Simulation summary

Q: What does DFT (r2SCAN) give for ScFe2B2 (space group I4/mmm)?
A: The calculated density is 5.69 g/cm³, the decomposition energy (negative if stable) is 61 meV atom⁻¹, the cohesive energy of the solid is 5.63 eV/atom and the N(E_F) is 0.36 per eV per atom.

Q: What does r²SCAN+rVV10 give for Ag3I2Br (space group Pmmm)?
A: The calculated density is 6.86 g/cm³, the decomposition energy (negative if stable) is 14 meV atom⁻¹ and the cohesive energy of the solid is 2.63 eV/atom.